DFT results

Ta substituting for Ti at the (131) twin boundary in C54 TiSi2, substituting for Ti 0.4 Å from the boundary plane, one solute atom per 0.73 nm², with a the shortest axis and c the longest; r2SCAN (remark: not checked against measurements); segregation energy from a substitutional site in bulk TiSi2 (negative if bound): 0.07 eV